At the r²SCAN+rVV10 level, Ga3FeO6 in #15 shows a bulk modulus of 189 GPa. At the r2SCAN meta-GGA level, the (101) surface of GaNaS2 in #122 shows a surface energy σ of 0.50 J/m2. At the r2SCAN meta-GGA level, the (11-22) surface of Al2IrO6 in P-31m shows a WF of 6.56 eV. According to r2SCAN meta-GGA, Fe2BaO4 in #88 has a shear modulus of 34 GPa and an E of 92 GPa. At the r²SCAN+U level, Fe2FrCl7 in #11 shows a site magnetic moment (max.) of 3.99 μB, a μ_0M_s of 0.00 T and a FM stabilisation energy against the most favourable competing order of -2 meV per magnetic atom. At the r2SCAN meta-GGA level, TiPd2TlO5 in #74 shows a magnetic moment of 0.00 μ_B/atom. At the r2SCAN meta-GGA level, Rb2TlInO4 in I-4 shows an electronic contribution to the dielectric constant from r2SCAN of 3.88. At the r2SCAN meta-GGA level, the (100) surface of Nb2TaLiN4 in #34 shows a WF of 3.52 eV. At the r²SCAN+rVV10 level, TeF4 in #76 shows an E_f of -2.22 eV atom⁻¹. As measured, TeF4 (P212121) has a formation enthalpy of -1032.2 kJ/mol, or -2.1396 eV/atom (298 K). At the r2SCAN meta-GGA level, the (131) surface of NiCoB in #69 shows a surface energy σ of 2.48 J/m2. At the r2SCAN meta-GGA level, Ca3AgO4 in Pm-3m shows an atomic volume of 13.3 Å3/atom. At the r2SCAN meta-GGA level, ordered W0.5Mo0.5Te2 in #187 shows an atomic volume of 27.0 Å3/atom. At the r2SCAN meta-GGA level, NiHf2N2 in I4/mmm shows a calculated energy band gap of 0.00 eV. According to r²SCAN+rVV10, ScAg2SbO5 in #52 has a ρ of 6.61 g/cm³, an E_hull (compound itself excluded from the hull) of 76 meV atom⁻¹ and an E_coh of 4.79 eV atom⁻¹. According to r²SCAN+rVV10, YRuO4(O2)Cl in P2/m has an atomic volume of 17.1 Å3/atom. At the r²SCAN+U level, Ru2Ti2Cu3O12 in #201 shows a magnetic moment of 0.16 μ_B/atom. At the r²SCAN+U+rVV10 level, SnMnZn2O6 in #163 shows a site magnetic moment (max.) of 2.60 μB, a μ_0M_s of 0.00 T and a FM stabilisation energy against the most favourable competing order of -3 meV per magnetic atom. According to r2SCAN meta-GGA, Al2ZnSrS5 in #33 has a ρ of 2.77 g/cm³ and an E_coh of 4.25 eV atom⁻¹. At the r²SCAN+U level, Mo2Fe3F15 in #12 shows a bulk modulus of 46 GPa. At the r2SCAN meta-GGA level, Cr7MnSi16 in P4/mmm shows a bulk modulus of 211 GPa. At the r2SCAN meta-GGA level, Al2ZnBaS5 in #4 shows a magnetic moment of 0.00 μ_B/atom. According to r2SCAN meta-GGA, HfMo in Pm-3m has a ρ of 12.56 g/cm³, an E_coh of 5.93 eV atom⁻¹ and a Fermi-level density of states of 1.826 per eV per atom. At the PBEsol+DMFT at 600 K with a fixed double counting, paramagnetic level, CrVTi5Sb in #25 (double counting: fixed, bands: pbesol, kelvin: 600) shows an E_g (DMFT, paramagnetic) of 0.0 eV, a correlation-induced mass enhancement calculated with DMFT of 1.65, a γ per formula unit (DMFT) of 59.0 mJ/(mol K²), a DMFT local moment m_loc on long timescales of 1.68 μB and a DMFT local moment μ_loc (instantaneous) of 2.71 μB. At the HSE06 hybrid DFT level, BeB2C2 in #26 shows a calculated energy band gap of 0.95 eV. At the r²SCAN+rVV10 level, NbCuAu3As3 in C2/m shows an E_f of -0.20 eV atom⁻¹. According to r²SCAN+rVV10, NbPTe3Se in #3 has a ρ of 6.33 g/cm³, an E_hull (compound itself excluded from the hull) of 78 meV atom⁻¹, an E_coh of 3.79 eV atom⁻¹ and a Fermi-level density of states of 0.25 per eV per atom. At the r2SCAN meta-GGA level, Mn3CH in C2 shows a shear modulus of 82 GPa and an E of 202 GPa. According to DFT (PBEsol), CuFeLuGe2 in #119 has a bulk modulus of 121 GPa. At the r2SCAN meta-GGA level, ordered V3Sb0.5P0.5 in #210 shows a bulk modulus of 202 GPa. According to r2SCAN meta-GGA, V5Ta4B8 in #87 has a bulk modulus of 277 GPa. According to a learned potential, CuMn2Ti3O in #227 (pair: Cu Mn) has a ML-potential energy change for the most favourable interchange of two atoms (ML-relaxed cells, not DFT-relaxed) of -1.32 eV and a lowest alternative site-ordering energy with the crystal as zero, by MLIP on cells optimised with the MLIP and not DFT (smallest cells, or any cell when clearly below zero) of -87 meV atom⁻¹. According to r2SCAN meta-GGA, Mo3N4 in Pnnm has an atomic volume of 10.8 Å3/atom.